{"formula": "rhombohedral In3Ga2Al2As7", "sg": "R3m, #160", "case": "-0.5% biaxial strain parallel to (0001)", "xc": "PET-OMat-S (machine-learned potential)", "mean atomic volume [Å3/atom]": 26.0}